Calculated properties

According to RPBE on rescaled r²SCAN geometries, a free-standing 1.13 nm thick (11-20) film of MoP in P-6m2 (7 atomic layers, with 5.6 F atoms/nm² adsorbed in an ordered layer on the top face) (remark: not checked against measurements) has a fluorine adsorption energy ΔE_ads per adatom (referenced to ½ F2, negative if favorable, without zero-point correction) of -3.86 eV.